formula, case, functional, remark, "ΔE_b (positive if bound) with respect to H_i 6.6 Å deep in the Si0.75Ge0.25, E_F at midgap(Si0.75Ge0.25) [eV]", "H trapping energy relative to the H interstitial 6.6 Å into Si0.75Ge0.25 (positive = bound), E_F = E_C of Si0.75Ge0.25 [eV]"
a Si vacancy with added H near the interface of HfO2/SiO2 on Si0.75Ge0.25(001) strained to Si, "3.1 Å into the Si0.75Ge0.25 from interface 1, the upper (001) face of Si0.75Ge0.25 against SiO2", r2SCAN meta-GGA, one site in one model; the defect moves or rebonds away from this site; not checked against measurements, 2.23, 1.68